DFT results

Formula	Symmetry	System	Theory	Remark	Result
WMoRhRu	Pmmm	-	HSE06	-	density of states within about 0.2 eV of the Fermi energy 0.605 states/eV per atom; mean carrier speed at the Fermi energy 6.842 10⁵ m/s; Voigt–Reuss–Hill shear modulus 168.9 GPa; Hill-averaged Young's modulus 432.1 GPa; Hill-averaged Poisson ratio 0.279; isotropic aggregate VP 6.280 km s⁻¹
Co2AlGe2	P-3m1	+2% (0001) biaxial strain	PBEsol	-	density of states within about 0.2 eV of the Fermi energy 0.371 states/eV per atom; total energy per atom referenced to zero strain 8.336 meV atom⁻¹; ⟨σ∥⟩ (tension positive) 4.835 GPa
Co3Zn	P4/mmm	-	HSE06	-	density of states within about 0.2 eV of the Fermi energy 0.357 states/eV per atom; DOS spin polarization near EF -37.31 %; C11 98.00 GPa; C12 230.0 GPa; C13 110.1 GPa; C33 193.3 GPa
trinickel carbide (Ni3C)	R-3c	+2% (10-10) biaxial strain	rev-vdW-DF2	-	density of states within about 0.2 eV of the Fermi energy 0.660 states/eV per atom; total energy per atom referenced to zero strain 5.715 meV atom⁻¹; ⟨σ∥⟩ (tension positive) 4.797 GPa
zirconium sulfocarbide (Zr2CS)	R3m	-	LDA	doubtful: the average over energy may be far from the value at the Fermi level itself, and can even change the other way	density of states within about 0.2 eV of the Fermi energy 0.113 states/eV per atom
Zr3Hf2AlC2	P3m1	fixed Zr3Ta2AlC2 cell	LDA	-	density of states within about 0.2 eV of the Fermi energy 0.422 states/eV per atom
Ge3Si3C2	R3m	-	r2SCAN+SOC	-	density of states within about 0.2 eV of the Fermi energy 0.118 states/eV per atom
Nb2CdC	P63/mmc	-	PBEsol	-	density of states within about 0.2 eV of the Fermi energy 0.420 states/eV per atom; Voigt–Reuss–Hill shear modulus 92.80 GPa; Hill-averaged Young's modulus 234.1 GPa; C11 306.1 GPa; C12 103.8 GPa; C13 99.48 GPa
ditin trisulfide (Sn2S3)	P-3m1	fixed Sn2Se3 cell	LDA	-	density of states within about 0.2 eV of the Fermi energy 0.354 states/eV per atom
TaCo2As2	P-3m1	-	LDA	-	density of states within about 0.2 eV of the Fermi energy 0.652 states/eV per atom
TiW2	P-3m1	-	HSE12+SOC	-	density of states within about 0.2 eV of the Fermi energy 0.660 states/eV per atom; mean carrier speed at the Fermi energy 4.461 10⁵ m/s
LaZnSi	P-6m2	+3% biaxial strain in the (0001) plane	HSE06	-	density of states within about 0.2 eV of the Fermi energy 0.510 states/eV per atom; mean carrier speed at the Fermi energy 4.634 10⁵ m/s; total energy per atom referenced to zero strain 23.60 meV atom⁻¹; ⟨σ∥⟩ (tension positive) 5.321 GPa
VTaNb	P3m1	fixed TiTaNb cell	r2SCAN	-	density of states within about 0.2 eV of the Fermi energy 1.583 states/eV per atom; mean carrier speed at the Fermi energy 2.970 10⁵ m/s; polarization-averaged intraband plasma energy 5.593 eV; bare in-plane plasma frequency ωp,ab 5.407 eV; c-axis Drude plasma frequency 5.948 eV; mean ρ0 × λ over crystal directions 6.420 10⁻¹⁶ Ω m²
Ti3Te2	I4/mmm	-	rev-vdW-DF2	-	density of states within about 0.2 eV of the Fermi energy 0.830 states/eV per atom
Zr2VB4	Immm	+1.2% (001) biaxial strain	PBEsol	-	density of states within about 0.2 eV of the Fermi energy 0.448 states/eV per atom; total energy per atom referenced to zero strain 3.888 meV atom⁻¹; ⟨σ∥⟩ (tension positive) 4.799 GPa
Sc2HfLi	P4/mmm	-	WC	-	density of states within about 0.2 eV of the Fermi energy 1.230 states/eV per atom; mean carrier speed at the Fermi energy 2.060 10⁵ m/s